DFT results

crystal & symmetry & measured & theory & result \\
\hline
CsPbPdCl6 & C2 & - & r2SCAN+rVV10 shifted to the HSE06 gap & refractive index at long wavelengths 1.93; electronic permittivity 3.73; refractive index at 589 nm 2.07; birefringence at long wavelengths 0.060; birefringence at 589 nm 0.040; onset of direct absorption at 1 per μm 2.45 eV \\
monoclinic Ba2TiTe4 & P21/m & - & r2SCAN+rVV10 shifted to the HSE06 gap & refractive index at long wavelengths 2.73; electronic permittivity 7.44; refractive index at 589 nm 3.55; birefringence at long wavelengths 0.086; birefringence at 589 nm 0.535; onset of direct absorption at 1 per μm 1.95 eV \\
rhombohedral RbNa2InBr6 & R3 & - & r2SCAN+rVV10 shifted to the HSE06 gap & refractive index at long wavelengths 1.77; electronic permittivity 3.13; refractive index at 589 nm 1.81; birefringence at long wavelengths 0.002; birefringence at 589 nm 0.002; Abbe number 24 \\
orthorhombic BaSi6N8 & Imm2 & - & r2SCAN shifted to the HSE06 gap & refractive index at long wavelengths 2.05; electronic permittivity 4.21; refractive index at 589 nm 2.09; birefringence at long wavelengths 0.035; birefringence at 589 nm 0.040; Abbe number 38 \\
cubic double perovskite Ba2GdRuO6 & - & - & r2SCAN shifted to the HSE06 gap & refractive index at long wavelengths 2.28; electronic permittivity 5.18; refractive index at 589 nm 2.43; onset of direct absorption at 1 per μm 2.96 eV; calculated onset above band gap 0.77 eV; onset of direct absorption at 10 per μm 3.00 eV \\
hexagonal NaAlAsH & P63mc & - & r2SCAN shifted to the HSE06 gap & refractive index at long wavelengths 2.42; electronic permittivity 5.86; refractive index at 589 nm 2.61; birefringence at long wavelengths 0.301; birefringence at 589 nm 0.383; Abbe number 10 \\
monoclinic C12H8Eu2N4O14 & C2/c & - & r2SCAN+rVV10 shifted to the HSE06 gap & refractive index at long wavelengths 1.71; electronic permittivity 2.91; refractive index at 589 nm 1.77; birefringence at long wavelengths 0.209; birefringence at 589 nm 0.243; onset of direct absorption at 1 per μm 2.70 eV \\
monoclinic Ba4ErRu3O12 & Cm & - & r2SCAN shifted to the HSE06 gap & refractive index at long wavelengths 2.51; electronic permittivity 6.30; refractive index at 589 nm 3.41; birefringence at long wavelengths 0.644; birefringence at 589 nm 2.054; onset of direct absorption at 1 per μm 1.73 eV \\
K4EuP2S8 & Ibam & - & r2SCAN+rVV10 shifted to the HSE06 gap & refractive index at long wavelengths 1.98; electronic permittivity 3.91; refractive index at 589 nm 2.05; birefringence at long wavelengths 0.049; birefringence at 589 nm 0.067; onset of direct absorption at 1 per μm 2.67 eV \\
monoclinic C5H10N2O6 & P21 & - & r2SCAN+rVV10 shifted to the HSE06 gap & refractive index at long wavelengths 1.58; electronic permittivity 2.48; refractive index at 589 nm 1.59; birefringence at long wavelengths 0.170; birefringence at 589 nm 0.178; Abbe number 60 \\
C7H4CoO2S & C2/c & - & r2SCAN+rVV10 shifted to the HSE06 gap & refractive index at long wavelengths 1.90; electronic permittivity 3.62; refractive index at 589 nm 1.98; birefringence at long wavelengths 0.188; birefringence at 589 nm 0.166; Abbe number 14 \\
monoclinic NaTlCaO3 & P21/m & - & r2SCAN shifted to the HSE06 gap & refractive index at long wavelengths 2.07; electronic permittivity 4.27; refractive index at 589 nm 2.18; birefringence at long wavelengths 0.080; birefringence at 589 nm 0.092; onset of direct absorption at 1 per μm 2.69 eV \\
monoclinic Cu2TiF8 & C2/m & - & r2SCAN+rVV10 shifted to the HSE06 gap & refractive index at long wavelengths 1.59; electronic permittivity 2.53; refractive index at 589 nm 1.61; birefringence at long wavelengths 0.101; birefringence at 589 nm 0.109; Abbe number 51 \\
monoclinic Na2MnSe3 & C2/m & - & r2SCAN shifted to the HSE06 gap & refractive index at long wavelengths 3.44; electronic permittivity 11.8; refractive index at 589 nm 2.55; birefringence at long wavelengths 0.672; birefringence at 589 nm 0.343; onset of direct absorption at 1 per μm 1.07 eV \\
monoclinic KBiGeS3 & P21/m & - & r2SCAN shifted to the HSE06 gap + SOC & refractive index at long wavelengths 2.95; electronic permittivity 8.68; refractive index at 589 nm 3.64; birefringence at long wavelengths 0.689; birefringence at 589 nm 1.551; onset of direct absorption at 1 per μm 1.50 eV \\
sidorenkite (Na3Mn(CO3)(PO4)) & - & refractive index = 1.563 (sidorenkite, at 589 nm) & r2SCAN+U shifted to the HSE06 gap & refractive index at long wavelengths 1.58; electronic permittivity 2.49; refractive index at 589 nm 1.59; birefringence at long wavelengths 0.069; birefringence at 589 nm 0.072; Abbe number 63 \\
triclinic WS8Cl6 & P-1 & - & r2SCAN+rVV10 shifted to the HSE06 gap & refractive index at long wavelengths 2.48; electronic permittivity 6.17; refractive index at 589 nm 2.43; birefringence at long wavelengths 0.188; birefringence at 589 nm 0.271; onset of direct absorption at 1 per μm 1.18 eV \\
monoclinic SrMnO4 & P21/c & - & r2SCAN+U shifted to the HSE06 gap & refractive index at long wavelengths 2.15; electronic permittivity 4.60; refractive index at 589 nm 2.52; birefringence at long wavelengths 0.174; birefringence at 589 nm 0.459; onset of direct absorption at 1 per μm 1.77 eV \\
monoclinic Rb3Sc2PuSe6 & C2/m & - & r2SCAN+rVV10 shifted to the HSE06 gap & refractive index at long wavelengths 2.24; electronic permittivity 5.02; refractive index at 589 nm 2.36; birefringence at long wavelengths 0.166; birefringence at 589 nm 0.227; onset of direct absorption at 1 per μm 2.74 eV \\
orthorhombic YZn3As3 & Pnma & - & r2SCAN shifted to the HSE06 gap & refractive index at long wavelengths 3.88; electronic permittivity 15.0; refractive index at 589 nm 4.77; birefringence at long wavelengths 0.216; birefringence at 589 nm 0.920; onset of direct absorption at 1 per μm 1.09 eV \\
triclinic C8H10N4NiO6S2 & P-1 & - & r2SCAN+rVV10 shifted to the HSE06 gap & refractive index at long wavelengths 1.86; electronic permittivity 3.46; refractive index at 589 nm 1.91; birefringence at long wavelengths 0.446; birefringence at 589 nm 0.501; Abbe number 22 \\
rhombohedral RbNa2CeF6 & R3 & - & r2SCAN+U shifted to the HSE06 gap & refractive index at long wavelengths 1.42; electronic permittivity 2.02; refractive index at 589 nm 1.43; birefringence at long wavelengths 0.005; birefringence at 589 nm 0.005; Abbe number 89 \\
monoclinic Ge2SiF8 & C2/m & - & r2SCAN+rVV10 shifted to the HSE06 gap & refractive index at long wavelengths 1.59; electronic permittivity 2.54; refractive index at 589 nm 1.61; birefringence at long wavelengths 0.047; birefringence at 589 nm 0.052; Abbe number 42 \\
cubic Rb2KLuBr6 & Fm-3m & - & r2SCAN+rVV10 shifted to the HSE06 gap & refractive index at long wavelengths 1.69; electronic permittivity 2.87; refractive index at 589 nm 1.73; Abbe number 32; onset of direct absorption at 1 per μm 5.47 eV; calculated onset above band gap 0.25 eV \\
monoclinic C18H16Br2N4 & P21/c & - & r2SCAN+rVV10 shifted to the HSE06 gap & refractive index at long wavelengths 2.04; electronic permittivity 4.17; refractive index at 589 nm 2.31; birefringence at long wavelengths 0.960; birefringence at 589 nm 1.483; onset of direct absorption at 1 per μm 2.89 eV \\
C20H19ClN2O & P1 & - & r2SCAN+rVV10 shifted to the HSE06 gap & refractive index at long wavelengths 1.82; electronic permittivity 3.32; refractive index at 589 nm 1.88; birefringence at long wavelengths 0.263; birefringence at 589 nm 0.322; Abbe number 17 \\
triclinic C14H12O3 & P-1 & - & r2SCAN+rVV10 shifted to the HSE06 gap & refractive index at long wavelengths 1.79; electronic permittivity 3.19; refractive index at 589 nm 1.84; birefringence at long wavelengths 0.246; birefringence at 589 nm 0.280; Abbe number 20 \\
C12H9NO4S2 & P-1 & - & r2SCAN+rVV10 shifted to the HSE06 gap & refractive index at long wavelengths 1.81; electronic permittivity 3.26; refractive index at 589 nm 1.85; birefringence at long wavelengths 0.202; birefringence at 589 nm 0.229; Abbe number 23 \\
tetragonal Rb2BaPt2(CN)8 & P4/mmm & - & r2SCAN shifted to the HSE06 gap & refractive index at long wavelengths 1.77; electronic permittivity 3.14; refractive index at 589 nm 1.85; birefringence at long wavelengths 0.104; birefringence at 589 nm 0.028; Abbe number 7.3 \\
monoclinic Sr2Ag2USe5 & C2/m & - & r2SCAN+rVV10 shifted to the HSE06 gap & refractive index at long wavelengths 2.54; electronic permittivity 6.43; refractive index at 589 nm 2.95; birefringence at long wavelengths 0.088; birefringence at 589 nm 0.536; onset of direct absorption at 1 per μm 2.09 eV \\
orthorhombic Sr3(Se2O5)(SeO3)Cl2 & Pnma & - & r2SCAN shifted to the HSE06 gap & refractive index at long wavelengths 1.81; electronic permittivity 3.28; refractive index at 589 nm 1.84; birefringence at long wavelengths 0.073; birefringence at 589 nm 0.077; Abbe number 38 \\
trigonal CsMnSbCl6 & P312 & - & r2SCAN+U+rVV10 shifted to the HSE06 gap & refractive index at long wavelengths 1.83; electronic permittivity 3.34; refractive index at 589 nm 1.89; birefringence at long wavelengths 0.032; birefringence at 589 nm 0.039; Abbe number 18 \\